Computed values

ruthenium aluminide (Pm-3m), surface step running in the [011] direction on the (100) facet with aluminum termination, unreconstructed, one layer high, from the vicinal (2 -1 1) surface with terraces 4.2 Å wide, second lowest-energy edge termination in PBEsol at midway chemical potentials, whose least coordinated atom is Al with 4 neighbours, with 1 more Al atom per period than the crystal and its terraces would have, for the Ru atom with 11 neighbours within 3.09 Å by DFT (PBEsol) -> outward relaxation perpendicular to the vicinal surface relative to the bulk-terminated position 0.04 Å, mean bond-length relaxation (d − d_bulk)/d_bulk -1.1 %, occupied d-band center relative to the Fermi level -2.63 eV
NiAl (Pm-3m), step along [011] on the Al-ended (100) surface, unreconstructed, one layer high, from the vicinal (6 -1 1) surface with terraces 12.2 Å wide, second lowest-energy edge termination in PBEsol at midway chemical potentials, whose least coordinated atom is Al with 6 neighbours, stoichiometric, mean over the Al atoms with 9 neighbours within 2.98 Å by DFT (PBEsol) -> outward relaxation perpendicular to the vicinal surface relative to the bulk-terminated position -0.04 Å, mean bond-length relaxation (d − d_bulk)/d_bulk -0.8 %
WSi2, step along [1-10] on the (110) surface, C11b structure, unreconstructed, one layer high, from the vicinal (3 3 -2) surface with terraces 11.7 Å wide, second lowest-energy edge termination in PBEsol at midway chemical potentials, whose least coordinated atom is Si with 5 neighbours, stoichiometric, for the W atom with 7 neighbours within 3.13 Å by DFT (PBEsol) -> outward relaxation perpendicular to the vicinal surface relative to the bulk-terminated position -0.13 Å, mean bond-length relaxation (d − d_bulk)/d_bulk -2.3 %, occupied d-band center relative to the Fermi level -2.35 eV
copper (Fm-3m), ledge along [1-12] on the (110)-oriented surface, unreconstructed, one layer high, from the vicinal (7 5 -1) surface with terraces 6.2 Å wide, for the Cu atom with 8 neighbours within 3.03 Å by DFT (PBEsol) -> outward relaxation perpendicular to the vicinal surface relative to the bulk-terminated position -0.02 Å, mean bond-length relaxation (d − d_bulk)/d_bulk -1.1 %, occupied d-band center relative to the Fermi level -2.48 eV
MoSi2, step along [1-11] on the (110) surface, C11b structure, unreconstructed, one layer high, from the vicinal (4 3 -1) surface with terraces 13.7 Å wide, lowest-energy edge termination in PBEsol at midway chemical potentials, whose least coordinated atom is Si with 5 neighbours, stoichiometric, mean over the Si atoms with 8 neighbours within 3.13 Å by DFT (PBEsol) -> outward relaxation perpendicular to the vicinal surface relative to the bulk-terminated position -0.02 Å, mean bond-length relaxation (d − d_bulk)/d_bulk -0.3 %
ruthenium (P63/mmc), step running along [-12-10] that results from misorientation towards (0001) on the (10-11) surface, unreconstructed, terrace ending in a close pair of planes, one layer high, from the vicinal (30-34) surface with terraces 15.6 Å wide, lowest-energy edge termination in PBEsol, whose least coordinated atom is Ru with 7 neighbours, mean over the Ru atoms with 9 neighbours within 3.15 Å by DFT (PBEsol) -> outward relaxation perpendicular to the vicinal surface relative to the bulk-terminated position -0.04 Å, mean bond-length relaxation (d − d_bulk)/d_bulk -0.9 %, occupied d-band center relative to the Fermi level -2.73 eV